First-principles data

Zr₂ZnAs (space group No. 38) by DFT-r2SCAN -> occupation n_4p per As atom 3.9, EF-referenced center of mass of the occupied As 4p partial DOS -4.24 eV
BaNiCuGe₂ (space group No. 119) by DFT-r2SCAN -> absorption cross section per unit volume of a small sphere in water from 400 to 700 nm 25 μm²/μm³, absorption cross section per unit volume of a small sphere in water from 700 to 1350 nm 6.7 μm²/μm³
Pt₄Sn (space group No. 87) by DFT-r2SCAN -> width of the photon-energy range with hyperbolic dispersion 0.00 eV, absorptive part ε2 of the interband dielectric function averaged from 800 to 2500 nm 41
Sr₆Ca₂Mg (space group No. 136) by DFT-r2SCAN -> EFG Vzz (Mg) 0.45 ×10²¹ V/m², η of the EFG at Mg 0.86, Mg NQCC (absolute value) 2.14 MHz, maximum magnesium nuclear quadrupole resonance (NQR) frequency 0.580 MHz
Mn2GaC (space group R3m) by DFT-r2SCAN -> unscreened Drude plasma frequency ħω_p 2.79 eV, unscreened plasma energy (minimum over polarisation directions) 2.34 eV, position of the lowest plasmon resonance 13.41 eV, solar absorptance of an opaque sample 47 %, fraction of daylight transmitted by a 10-nm-thick film 20 %, width of the photon-energy range with hyperbolic dispersion 0.00 eV
(NH4)2Mn3(P2O7)2·2H2O (space group P21/c) by r2SCAN+U+rVV10 -> B/G ratio 2.59, speed of sound (longitudinal) 5.65 km s⁻¹, transverse sound velocity 2.85 km s⁻¹, Debye sound velocity vD 3.20 km s⁻¹, Debye temp. 447 K, minimum lattice thermal conductivity 1.4 W m⁻¹ K⁻¹
Rb₄Pa₃NpO₁₂ (space group No. 229) by DFT-r2SCAN -> largest local spin moment inside an integration sphere 1.83 μB
CaMg9Zn2 (space group I41/amd) by DFT-r2SCAN -> dNN(Mg–Zn) 2.85 angstrom, Mg–Mg nearest-neighbor distance 2.94 angstrom, dNN(Ca–Mg) 3.65 angstrom